Within DFT (PBEsol), Ga2AsSb in R3m, rhombohedral is found to have a lattice constant a of 4.171 Å, a lattice constant c of 40.84 Å, a density of 5.442 g/cm³ and a mean distance to the nearest neighbour of 2.516 Å.
In2GaAlN4 in P3m1, trigonal (under biaxial strain of +1% in the (0001) plane) was studied in GFN1-xTB (tight binding), where its volume equals 15 Å³ per atom.
Within DFT (PBE), YIn2GaN4 in Cm, monoclinic is found to have a bulk modulus of 122 GPa.
ZrNbN2 in Imma, orthorhombic was studied in DFT (PBEsol), where its density of states within about 0.4 eV of the Fermi level equals 0.382 states/eV per atom.
Within PBE+D3(BJ), GeSi2N4 in Cc, monoclinic (under biaxial strain of +1% in the (010) plane) is found to have a calculated smallest direct gap of 3.164 eV.
PtPdNi2 in C2/m, monoclinic (+2% [100] uniaxial strain, lateral dimensions fixed) was studied in BLYP, where its net magnetic moment equals 0.5 μB per atom.
LiCu2 in P6/mmm, hexagonal was studied in DFT (PBEsol), where its formation energy equals 0.1 eV per atom.
Ba2SrTi3O9 in Amm2, orthorhombic (under biaxial strain of -1.2% in the (001) plane) was studied in DFT (PBEsol), where its longest distance from Sr to its first shell of neighbours equals 2.922 Å and its strain normal to the (001) plane equals 0.745 %.
HfZrTi2N4 in Pmmm, orthorhombic (under biaxial strain of +1.6% in the (010) plane) was studied in DFT (PBE), where its density of states within about 0.2 eV of the Fermi level equals 0.429 states/eV per atom, its energy relative to the unstrained cell equals 10.07 meV/atom and its mean in-plane stress, positive in tension equals 9.030 GPa.
L12 FeCu3 was studied in optB88-vdW (remark: not the ground state), where its net magnetic moment equals 0.6 μB per atom.
Within DFT (PBEsol), WSn3O8 in Pmmm, orthorhombic (under biaxial strain of +1% in the (100) plane) is found to have a longest distance from W to its first shell of neighbours of 2.062 Å and a strain normal to the (100) plane of -0.788 %.
Within DFT (PBE), Al3PAsSb in P3m1, trigonal is found to have a lowest optical phonon at the zone centre (negative if imaginary) of 55.55 cm⁻¹.
Within DFT (PBE), Li3TaTe4 in Pm-3m, cubic is found to have a calculated band gap of 0.0 eV.
Cd3HgZnSe5 in Cm was studied in MACE-MPA-0 (machine-learned potential), where its lowest optical phonon at the zone centre (negative if imaginary) equals 24.64 cm⁻¹.
CuSr2CBr in P4/mmm, tetragonal was studied in PET-OMAD-S (machine-learned potential) (remark: without LO-TO splitting), where its highest zone-center phonon frequency equals 678 cm⁻¹.
LiAuRe2O8 in I-4, tetragonal was studied in DFT (PBEsol), where its volume equals 13 Å³ per atom.
BaZnAsF in P4/nmm, tetragonal (in the BaCdAsF lattice) was studied in DFT (r2SCAN), where its mean distance to the nearest neighbour equals 2.665 Å and its mean distance from the Zn site to its 8 nearest neighbours equals 2.886 Å.
NbWO4 in Cmmm was studied in DFT (PBE), where its lowest optical phonon at the zone centre (negative if imaginary) equals 134.7 cm⁻¹.
CdMnS2 in Cm, monoclinic (uniaxial strain ∥ [100]: +1.6%) was studied in DFT (PBEsol), where its longest distance from Cd to its first shell of neighbours equals 2.543 Å and its mean transverse strain equals -0.600 %.
MnAuNiGe in F-43m, cubic was studied in DFT (r2SCAN), where its density of states within about 0.2 eV of the Fermi level equals 0.502 states/eV per atom, its mean Fermi velocity equals 5.343 10⁵ m/s, its spin polarisation near the Fermi level equals -17.00 % and its largest spin moment on one atom equals 3.880 μB.
Cu2InAlO4 in P-3m1, trigonal (in the Cu2GaAlO4 lattice) was studied in DFT (r2SCAN), where its lowest optical phonon at the zone centre (negative if imaginary) equals 18.79 cm⁻¹.
Within RPBE, cotunnite-type SrH2 in Pnma (-3.6% biaxial strain in the (001) plane) is found to have a mean electron effective mass of 0.59 electron masses.
Within DFT (PBE), In4Al4N5P3 in Pm, monoclinic is found to have a formation energy of -0.4 eV per atom.
In3As2P in P3m1 was studied in PBE+D3, where its formation energy equals -0.2 eV per atom.
Within DFT (r2SCAN), Ti2ZrS3Se3 in P3m1, trigonal (remark: doubtful) is found to have a density of states within about 0.2 eV of the Fermi level of 0.141 states/eV per atom.
Within r²SCANh, Ga3Al2InN6 in P31m, trigonal is found to have a calculated smallest direct gap of 3.300 eV.
BiSbSe2Te in R3m was studied in PBE+D3(BJ), where its hole mass (harmonic mean over directions) equals 0.172 m_e, its shear modulus (Hill average) equals 25.27 GPa, its Young's modulus (Hill average) equals 62.76 GPa, its elastic constant C11 equals 87.49 GPa and its elastic constant C12 equals 22.36 GPa.
nantokite (CuCl) (under biaxial strain of -0.75% in the (110) plane) was studied in PBE+D3(BJ), where its lowest optical phonon at the zone centre (negative if imaginary) equals 163.0 cm⁻¹.
PbSn2O3 in P4/nmm, tetragonal was studied in rev-vdW-DF2, where its formation energy equals -1.4 eV per atom.
InAlS3 in R-3c was studied in DFT (PBE), where its mean electron effective mass equals 0.11 electron masses.
Within PBE+D3(BJ), HfZrTa2S8 in P2/m, monoclinic (uniaxial strain ∥ [010]: -1%) is found to have a volume of 20 Å³ per atom.
Within HSE06@PBE, WMoSSe3 in P3m1 is found to have a calculated band gap of 0.9 eV.